{"compound": "beta-Nb2C", "space_group": "P-31m", "system": "Sr substituting for Nb, 1 in 18", "method": "DFT-PBEsol", "substitution energy [eV]": 4.73}
{"compound": "monoclinic digallium trisulfide", "space_group": "Cc", "system": "Sb_Ga (site 1 of 2), 1 in 24", "method": "DFT-HSE06", "substitution energy [eV]": 2.42}
{"compound": "TaNb6C3N4", "space_group": "Cm", "system": "O substituting for N (site 4 of 4), 1 in 12", "method": "DFT-PBEsol", "substitution energy [eV]": -1.95}
{"compound": "Ru5Rh2Al7", "space_group": "P2/m", "system": "Sn_Al (site 3 of 4), 1 in 14", "method": "PET-OMAD-S (machine-learned potential)", "substitution energy [eV]": 1.13}
{"compound": "β-strontium carbodiimide", "system": "As_N, 1 in 16", "method": "DFT-HSE06", "remark": "doubtful: it includes the strain energy of another functional's geometry", "substitution energy [eV]": 2.92}
{"compound": "In4P3Sb", "space_group": "Amm2", "system": "As_Sb, 1 in 4", "method": "r2SCAN+rVV10", "remark": "doubtful: it includes the strain energy of another functional's geometry", "substitution energy [eV]": -0.55}
{"compound": "Ag6Zn6Sn", "space_group": "C2/m", "system": "Cu substituting for Ag (site 3 of 3), 1 in 12", "method": "DFT (LDA)", "remark": "doubtful: it includes the strain energy of another functional's geometry", "substitution energy [eV]": 0.31}
{"compound": "Hf2Ti3C4", "space_group": "C2/m", "system": "Si_C (next to 1 Hf and 5 Ti), 1 in 12", "method": "N12", "remark": "doubtful: it includes the strain energy of another functional's geometry", "substitution energy [eV]": 2.15}
{"compound": "pyrite-type GeN2", "system": "Br_Ge, 1 in 8", "method": "DFT (LDA)", "remark": "doubtful: it includes the strain energy of another functional's geometry", "substitution energy [eV]": 7.32}
{"compound": "TiTaSn4", "space_group": "I4/mcm", "system": "Nb substituting for Ti, 1 in 4", "method": "MS0", "remark": "doubtful: it includes the strain energy of another functional's geometry", "substitution energy [eV]": 0.57}
{"compound": "platinum sesquisulfide", "space_group": "C2/m", "system": "P_S (site 3 of 3), 1 in 18", "method": "r2SCAN+D3(BJ)", "remark": "doubtful", "substitution energy [eV]": 0.19}
{"compound": "Y2Sc3InN6", "space_group": "P2/m", "system": "O_N (next to 4 Sc and 2 Y), 1 in 12", "method": "r2SCAN+D3(BJ)", "substitution energy [eV]": -2.72}
{"compound": "InGa5N5Sb", "space_group": "P3m1", "system": "As_N (site 3 of 5), 1 in 15", "method": "r2SCAN+SOC", "substitution energy [eV]": 1.32}
{"compound": "GeSiN2O", "space_group": "Pmm2", "system": "P_N (next to 1 Ge and 2 Si), 1 in 16", "method": "DFT-PBEsol", "remark": "doubtful: the cell isn't fully relaxed", "substitution energy [eV]": 2.46}
{"compound": "K3NaCu2As2", "space_group": "Pm", "system": "Pb_Na, 1 in 4", "method": "r2SCAN+rVV10+SOC", "remark": "doubtful: it includes the strain energy of another functional's geometry", "substitution energy [eV]": 1.25}
{"compound": "In4AlP3Sb2", "space_group": "I-4m2", "system": "Ti_In (next to 4 P), 1 in 12", "method": "r2SCAN+rVV10", "substitution energy [eV]": -0.14}
{"compound": "Ga4As3Sb", "space_group": "Cm", "system": "Te substituting for Sb (site 2 of 2), 1 in 6", "method": "r2SCAN+D3(BJ)-ATM", "remark": "doubtful", "substitution energy [eV]": 0.38}
{"compound": "MgPd3In3", "space_group": "R-3m", "system": "Pb_In, 1 in 12", "method": "rev-vdW-DF2", "remark": "doubtful: it includes the strain energy of another functional's geometry", "substitution energy [eV]": 0.94}
{"compound": "La3BiO6", "space_group": "R-3", "system": "Lu_La, 1 in 12", "method": "optB88-vdW", "remark": "doubtful: it includes the strain energy of another functional's geometry", "substitution energy [eV]": -0.11}
{"compound": "MgCd5S6", "space_group": "P3m1", "system": "Te_S (site 2 of 6), 1 in 18", "method": "DFT (LDA)", "remark": "doubtful: it includes the strain energy of another functional's geometry", "substitution energy [eV]": 0.85}
{"compound": "Zr3TiN4", "space_group": "P-1", "system": "O substituting for N (next to 1 Ti and 5 Zr), 1 in 16", "method": "DFT-HSE06", "remark": "doubtful: it includes the strain energy of another functional's geometry", "substitution energy [eV]": -1.50}
{"compound": "Mo2GaC MAX phase", "system": "Li_Mo, 1 in 16", "method": "DFT-HSE06", "substitution energy [eV]": -0.39}
{"compound": "Hf2Zr5TaN8", "space_group": "P1", "system": "C_N (site 8 of 8), 1 in 16", "method": "r2SCAN+D3(BJ)-ATM", "substitution energy [eV]": 2.02}
{"compound": "Nb4RhPt3", "space_group": "P4/mmm", "system": "Zr_Nb (next to 4 Nb and 8 Pt), 1 in 16", "method": "DFT-r2SCAN", "remark": "doubtful", "substitution energy [eV]": -0.41}